{"compound": "initially pristine wurtzite ZnO(10-10) with HCl adsorbed at 1.5 nm⁻²", "system": "1.34 nm² surface cell", "method": "rev-vdW-DF2//r2SCAN+rVV10", "change in vacuum level on surface modification, aligned to the potential in the slab interior [eV]": 0.77}
{"compound": "zincblende GeSi", "space_group": "F-43m", "system": "manganese interstitial defect, ordered compound, not a random alloy, M_tot(q = +2) = 5 μB, M_tot(q = +1) = 4 μB", "method": "HSE06", "generalised configuration coordinate offset ΔQ between the +2 and +1 charge states [amu^½ Å]": 1.36, "maximum atomic displacement between charge states +2 and +1 [Å]": 0.08}
{"compound": "EtSH adsorbed on α-cristobalite SiO2(101) with 4.9 F per nm²", "system": "adsorbed as the whole molecule, 0.61 per square nanometre", "method": "r2SCAN+rVV10", "adsorbate charge state from Bader charge analysis (net charge, electron gain negative) [e]": 0.04, "adsorption-induced change in vacuum level, ΔE_vac [eV]": -0.26}
{"compound": "Ir", "space_group": "Fm-3m", "system": "freestanding (110) thin film (t = 1.09 nm), thickness: 8 atomic layers, top-side adsorbate: ordered F at 9.5 atoms/nm², temperature: 300 K, transport direction: [001]", "method": "PBEsol on rescaled r2SCAN geometries", "remark": "not checked against measurements; functionals differ widely on its moments; for the clean film: a lower magnetic state may have been missed", "ballistic conductance relative to the clean film along the same crystal direction": 0.640}
{"compound": "S grain boundary diffusion along the Σ9 (221)[1-10] symmetric tilt boundary in fcc Cu", "method": "PBEsol", "remark": "the same calculation in r2SCAN missed its lab check", "relative stability of substitutional S (energy above the lowest-energy S state there) [eV]": 0.00, "energy of the S_Cu–V_Cu pair relative to the most stable S state there [eV]": 0.39, "energy difference between the S interstitial or interstitialcy and the most stable state of S there [eV]": 0.30}
{"compound": "the gas-phase reaction LaCp2(SMe) → LaCp2 + SMe", "method": "a collision-limit estimate on ωB97M(2)//PBE0-D3(BJ)", "remark": "not checked against measurements", "upper limit of log10 k∞ (k∞ in s⁻¹) at 200 °C": -22.6, "upper limit of log10 k∞ (k∞ in s⁻¹) at 300 °C": -15.6, "upper limit of log10 k∞ (k∞ in s⁻¹) at 400 °C": -10.6}
{"compound": "fluorinated (-111) facet of m-HfO2 carrying 18.3 F per square nanometre", "system": "ligand transfer F* + AlCl(CH3)2 → Cl* + AlF(CH3)2, which hands Cl to a top Hf atom (originally bonded to 5 F and 3 O; already with 2 Cl in place of as many F; already 2.8 Å from its original site), 1.31 nm² surface cell", "method": "RPBE//r2SCAN+rVV10", "remark": "r2SCAN+rVV10 missed its lab check on barriers; no saddle was found; the barrier from the intact adsorbed state is unknown; the starting surface has a lower form; the surface is metastable, as it has a lower form", "overall barrier including desorption (largest rise from any state to a later one) [eV]": 0.50}
{"compound": "gas-phase reaction BH2(SMe) → BH + MeSH", "method": "transition-state theory on ωB97M(2)//PBE0-D3(BJ)", "remark": "not checked against measurements; the saddle lies below the separated products; the program warned about an electronic state", "log10 k∞ (s⁻¹) at 200 °C": -33.3, "log10 k∞ (s⁻¹) at 300 °C": -25.1, "log10 k∞ (s⁻¹) at 400 °C": -19.3}
{"compound": "the gas-phase dissociation GaH2(OH) → GaH(OH) + H", "method": "ωB97M-V//ωB97X-D3(BJ)", "remark": "not checked against measurements", "BDE(0 K) [eV]": 3.33}
{"compound": "gas-phase DEA pathway from MgCl(SH) to the fragment anion SH⁻ and its neutral counterpart MgCl", "method": "B2GP-PLYP-D3(BJ)//ωB97X-D3(BJ)", "remark": "not checked against measurements", "minimum energy thermochemically required for the reaction at 0 K [eV]": 1.28}
{"compound": "gas-phase dissociative ionization e⁻ + Ti(tBu)Cl3 → Ti(tBu)Cl2⁺ + Cl + 2 e⁻", "method": "ωB97M-V//ωB97X-D3(BJ)", "remark": "not checked against measurements", "minimum energy thermochemically required for the reaction at 0 K [eV]": 11.36}
{"compound": "Ru_Mo defect in a free-standing 2H-MoSe2 monolayer", "method": "dielectric-dependent range-separated hybrid r2SCAN", "remark": "such values missed their lab check", "charge-state transition level (-1/0) referenced to the VBM [eV]": 2.03, "charge-state transition level (-1/0) under the CBM [eV]": 0.41, "ε(0/-1) − E_vac [eV]": -3.96}
{"compound": "gaseous HfCl(NMe2)3", "system": "name: chlorotris(dimethylamido)hafnium", "method": "ωB97X-D3(BJ)", "Hirshfeld partial charge on hafnium [e]": 0.65, "Hirshfeld partial charge on chlorine [e]": -0.28, "net charge on each dimethylamido ligand from Hirshfeld population analysis [e]": -0.12}
{"compound": "InGaZnO4 quenched into the amorphous state at 3 K ps⁻¹", "system": "O atom (bonded to 3 In and 1 Ga; 3.50 Å from the defect) at interstitial H (charge -1; as a hydroxyl; nearest metals Ga at 2.5 Å, Zn at 2.5 Å, In at 2.6 Å, In at 2.6 Å and Zn at 3.3 Å)", "method": "r2SCAN", "remark": "such values missed their lab check; a learned potential made the glass; it may ionize in a larger cell; metals trap two of the electrons, and in HSE06 such forms are almost never as stable as charge +1", "C_Q(¹⁷O) [MHz]": -2.83, "quadrupolar asymmetry parameter ηQ": 0.83}
{"compound": "S substituting for Si at the (114)[1-10] symmetric tilt grain boundary in C11b MoSi2", "system": "substituting for Si 3.5 Å from the boundary plane, one solute atom per 0.81 nm²", "method": "r2SCAN", "remark": "not checked against measurements", "segregation energy E_seg (zero: solute substituting in bulk MoSi2, negative: bound) [eV]": -0.50}
{"compound": "vanadium interstitial in amorphous SiO2", "system": "charge +3, Fermi level at the gap centre, ⟨lowest-energy site⟩ averaged over the simulation cells", "method": "DD-PBE0 on r2SCAN geometries", "remark": "not checked against measurements; a learned potential made the glass", "E_sol (ref. free V atom) [eV]": -0.73}
{"compound": "F on O's site in amorphous In-Ga-Zn oxide (In:Ga:Zn = 3:2:1)", "system": "charge +1, as a fluoride ion, with F bonded to Ga at 1.93 Å, Zn at 2.11 Å, In at 2.33 Å", "method": "r2SCAN", "remark": "a learned potential made the glass", "highest harmonic wavenumber of the defect with the host atoms frozen [cm-1]": 414, "QTAIM charge of that F atom [e]": -0.80}
{"compound": "Si(100)-(2×1), with one Cl on each dimer atom", "system": "surface Si atom (bonded to Cl and 2 Si, and to O of the adsorbate; 1.9 Å below the adsorbate-free surface's top heavy atom) beside reacted benzaldehyde (inserted into a surface Si-Si bond), coverage 0.85 per nm²", "method": "PBEsol ΔSCF on r2SCAN+rVV10 geometries", "remark": "its lab check passed, but had no case like this; other products may be lower", "Si 2p3/2 core ionization energy (relative to the vacuum level of the surface with no adsorbate, calibrated using one experimental peak) [eV]": 106.36, "EB(Si 2p3/2) − EB(substrate Si 2p3/2) [eV]": 1.35}
{"compound": "polar orthorhombic (Pca21) ZrO2 with Y on 6.25% of the cation sites and compensating vacancies on 1.56% of the O sites", "system": "(001) film at -3% biaxial strain, one quasi-random Zr30Y2O63 cell", "method": "PBEsol", "remark": "not checked against measurements", "a-axis length [Å]": 5.107, "lattice constant b [Å]": 4.914, "lattice constant c [Å]": 5.210}
{"compound": "intact Si–O bond near the amorphous HfO2/amorphous SiO2 interface", "system": "1.3 Å into the amorphous SiO2 from interface 1, total charge 0, reaction: Si-O + H2 → Si-H + H-O", "method": "HSE06", "remark": "one path at one site in one model; not checked against measurements", "initial-state energy relative to the isolated neutral site and gas-phase H2 [eV]": 0.10, "ETS − E(site⁰) − E(H2, gas) [eV]": 4.08}
{"compound": "added nitrogen atom in amorphous Ta2N", "system": "average over simulation cells, zero-point energy not included", "method": "RPBE on rescaled r2SCAN geometries", "remark": "not checked against measurements; exchange with the host's own atoms wasn't searched, and may be easier; for H in metallic glasses such barriers are mostly above the measured ones; a learned potential made the glass", "per-atom permeation barrier relative to gaseous N2 [eV]": 0.12, "activation energy for diffusion [eV]": 1.88}
{"compound": "pristine Cu(111) compared to a-SiO2 with a surface OH density of 4.1 per nm²", "system": "initial uptake of Hf(NO3)4 after the inhibitor bis(dimethylamino)dimethylsilane (100 Pa; a full layer wherever it stays), p_precursor = 10 Pa", "method": "transition-state theory on rev-vdW-DF2//r2SCAN+rVV10 (no better than guessing on published processes)", "remark": "this method missed its lab check on sticking probabilities; first steps on ideal surfaces, not a film's selectivity; one patch of a glass that a learned potential made; the slab has a lower form; this approach missed its lab check on selectivity; uptake on Cu(111) may be too high; uptake on SiO2 is rough", "log10(R_Cu(111)/R_SiO2) for uptake at 150 °C": 14.0, "log10(R_Cu(111)/R_SiO2) for uptake at 250 °C": 12.5}
{"compound": "amorphous In-Ga-Zn oxide (In:Ga:Zn = 2:1:3)", "system": "O atom (bonded to 1 In and 3 Zn at 1.90 to 2.18 Å), defect-free, quenched sample 1", "method": "LAK on r2SCAN geometries", "remark": "such values missed their lab check; a learned potential made the glass", "C_Q(¹⁷O) [MHz]": 2.93}
{"compound": "dissociation of SiHOCH(CH2N(CH3)2)(CH3)* into SiOCH(CH2N(CH3)2)(CH3)* and H* on Ni(111)", "method": "r2SCAN+rVV10//rev-vdW-DF2", "remark": "not checked against measurements", "ΔE of reaction with adsorbates at infinite separation [eV]": -0.31}
{"compound": "4H-SiC (P63mc) with a substitutional In concentration of 1.0×10²¹/cm³ (2.08% of C lattice sites)", "system": "neutral dopants periodically arranged on hexagonal sites (4 Si neighbors, symmetry 3m), undoped lattice constants from r2SCAN, SOC omitted", "method": "r2SCAN", "remark": "not checked against measurements; another form is close in energy, and other methods may prefer it", "calculated center of gravity of the majority-spin in-gap impurity band relative to the valence-band maximum [eV]": 1.28, "calculated low-energy edge of the spin-majority impurity band (IB) in the forbidden gap, measured from the VB top [eV]": 1.15, "calculated E_top − E_VBM of the majority-spin in-gap impurity band [eV]": 1.41, "occupied fraction of the impurity-derived majority-spin gap states [%]": 100, "percentage indium character of the dopant-induced in-gap band in the majority spin channel [%]": 31, "fraction of the majority-spin in-gap impurity band localized on the nearest neighbors of In [%]": 25}
{"compound": "oxygen-vacancy–nitrogen complex near the interface of an amorphous Al2O3 film on amorphous InGaZn4O7", "system": "in the amorphous Al2O3, 0.1 Å away from interface 1", "method": "HISS", "remark": "one site in one model; shallow levels aren't counted; includes a wider rearrangement of the stack", "stable charge state at the VBM of amorphous InGaZn4O7 [e]": 3, "stable charge state at the CBM of amorphous InGaZn4O7 [e]": -1}
{"compound": "gas-phase dissociative ionization e⁻ + ZnMe(dmp) → ZnMe⁺ + dmp + 2 e⁻", "system": "dmp: 3-dimethylaminopropyl", "method": "B2GP-PLYP-D3(BJ)//ωB97X-D3(BJ)", "remark": "not checked against measurements", "minimum energy thermochemically required for the reaction at 0 K [eV]": 10.55}
{"compound": "beta-Ga2O3", "space_group": "C2/m", "system": "N on O's site, charge +2, spin 1/2, on the O site with 3 Ga at a mean 1.91 Å, about C1 symmetry, nucleus: O with 3 Ga at 1.82 to 1.94 Å, 2.84 Å from the atom with the most spin", "method": "HSE06", "principal component of A(¹⁷O) with the smallest absolute value [MHz]": -2.79, "oxygen-17 hyperfine interaction tensor eigenvalue with the middle absolute value [MHz]": -2.85, "largest-magnitude principal value of the ¹⁷O hyperfine tensor [MHz]": -13.0, "core contribution to the ¹⁷O Fermi contact term [MHz]": 2.49}
{"compound": "reaction cyclo[C(CH2CH3)(SiH2)CHCHCHCH]* → cyclo[C(CH2CH3)(SiH)CHCHCHCH]* + H* on Ni/Si-terminated NiSi(010) (axes b < a < c)", "method": "r2SCAN+rVV10//rev-vdW-DF2", "remark": "not checked against measurements", "ΔE of reaction with adsorbates at infinite separation [eV]": -0.33}
{"compound": "dissociative electron ionisation of an isolated CH2ClBr molecule giving neutral CH2Cl, Br⁺ and 2 outgoing electrons", "method": "CCSD(T)//ωB97X-D3(BJ)", "minimum energy thermochemically required for the reaction at 0 K [eV]": 14.36}
{"compound": "an isolated pair of neutral Be and I atoms", "system": "lowest electronic state found", "method": "scalar-relativistic r2SCAN", "highest occupied molecular orbital energy at a separation of 1.6 Å [eV]": -4.51, "highest occupied molecular orbital energy at a separation of 1.8 Å [eV]": -4.79, "highest occupied molecular orbital energy at a separation of 2 Å [eV]": -5.12}
{"compound": "gas-phase reaction cyclo[CH(CH2CH3)CH2CH2CH2CH2] → cyclo[CH(CH2)CH2CH2CH2CH2] + CH3", "method": "CCSD(T)//PBE0-D3(BJ)", "remark": "not checked against measurements", "ΔH_rxn at 298 K [kJ/mol]": 369.9}